| crystal | symmetry | system | theory | defect formation energy [eV] |
|---|---|---|---|---|
| Mg3CdTe4 | P-43m | neutral Te vacancy, Te-rich | r2SCAN+rVV10 | 3.5 |
| Zn₂Ge₃O₈ | P4₃32, No. 212 | neutral vacant Zn site (Va_Zn), Zn-rich growth conditions | r2SCAN meta-GGA | 7.3 |